Simulation summary

formula  symmetry  system  expt.  functional  remark  electron band mass [m_e]
GeHf₂O₆  C222  -  -  r2SCAN  -  0.62
Ge2Si3  Cm  -  -  PBEsol  doubtful  0.24
AlInO₃  P6₃/mmc  at 1.5 GPa  -  PBEsol  -  0.27
SiO₂  C2/c  -  SiO2 (amorphous): electron mass = 0.5 m_e (film, tunnelling effective mass, thermally grown thin oxide, Fowler-Nordheim tunnelling)  AM05  -  0.56
In₂BrI  Cm  +1% biaxial strain in the (001) plane  -  LDA  -  0.18
BiAgSeTe  R3m  +2.4% biaxial strain in the (11-20) plane, other dimensions held  -  PBEsol  doubtful: the k-points may have missed a band edge, or a crossing of bands  0.39
Zr₃HfS₈  I4̄2m  -  -  rev-vdW-DF2  -  0.28
RbO₄Cl  F4̄3m  -  -  mBJ  -  1.10
SnSi₅  Imm2  at 1.5 GPa  -  PBE  doubtful: the gap is so narrow that the bands may be inverted  0.27
B₆N₅P  Cm  +2% biaxial strain in the (010) plane, other dimensions held  -  r²SCAN+D3(BJ)-ATM  -  0.47
CsBrF  I4/mmm  +1.5% biaxial strain in the (001) plane, other dimensions held  -  PBEsol  -  1.32
tetragonal chalcocite (Cu₂S)  -  -1% uniaxial strain along [110]  -  PBEsol  -  0.29
Al₄PSb₂As  Pm  -  -  PBEsol  -  0.34
SrHfO3  R3m  -  -  WC  -  0.46
InSi₂TaO₈  I4̄m2  on the lattice of BiSi2TaO8  -  PBE  -  1.63
ilmenite-type MgSnO3  R-3  -  -  PBEsol  -  0.29
alpha-MoNa₂O₄  -  +0.5% uniaxial strain along [001]  -  PBEsol  doubtful  4.49
AlGaIn₂O₆  R3  -  -  PBE  -  0.21
AuScO2  P63/mmc  +3% biaxial strain in the (0001) plane  -  GLLB-SC  -  0.71
Zn₃SeTe₂  I4̄m2  +1.2% uniaxial strain along [001]  -  LDA  -  0.07
TaLi₇O₆  R3  on the lattice of Li7BiO6  -  PBEsol  doubtful  2.23
AlNbO4  Imm2  +1% biaxial strain in the (001) plane  -  PBEsol  doubtful  1.43
palmierite-type Sr₃P₂O₈  -  +2% uniaxial strain along [11-20], other dimensions held  -  LAK  -  0.45
AlGa₅As₆  P3m1  -  -  PBEsol  -  0.04
SrSnF4  R-3m  -  -  PBE  -  0.62
ScInO₃  P3m1  +1.2% biaxial strain in the (11-20) plane  -  GLLB-SC  -  0.40
PtTi₂Ba₄O₁₀  Cmce  +2% uniaxial strain along [010]  -  PBE  doubtful  1.45
AlScO₃  R32  -  -  vdW-DF  doubtful  2.04
SnTiSr₂O₆  I4/m  -  -  PBE  -  0.58
Al₃ScO₆  R3  -  -  PBEsol  -  2.37
Pb₅S₂Se₃  R3̄m  +1% uniaxial strain along [11-20]  -  PBE  doubtful  0.14
LuY₂LaO₆  Pm  -  -  r2SCAN  -  1.18